- Co2PtNi3 (P3m1), -3.6% biaxial strain in the (0001) plane: DFT (PBEsol) a-axis length 2.462 Å, c lattice constant 12.45 Å, mass density 12.42 g/cc, mean nearest-neighbour (NN) spacing 2.444 Å, d<sub>min</sub>(Pt–first shell) 2.462 Å, first-shell Pt bond distance (max.) 2.664 Å
- hafnium manganese carbide HfMnC (P-62m): r2SCAN meta-GGA a-axis length 6.108 Å, c lattice constant 3.081 Å, mass density 12.28 g/cc, mean nearest-neighbour (NN) spacing 2.276 Å
- Ir-Ni compound IrNi (I4<sub>1</sub>/amd): r2SCAN meta-GGA a-axis length 3.633 Å, c lattice constant 7.496 Å, mass density 16.84 g/cc, mean nearest-neighbour (NN) spacing 2.569 Å
- Au-Mg compound Au<sub>3</sub>Mg (I4/mmm), +1% [001] uniaxial strain: r2SCAN meta-GGA a-axis length 4.077 Å, c lattice constant 8.338 Å, mass density 14.74 g/cc, mean nearest-neighbour (NN) spacing 2.883 Å, d<sub>min</sub>(Mg–first shell) 2.883 Å, first-shell Mg bond distance (max.) 2.916 Å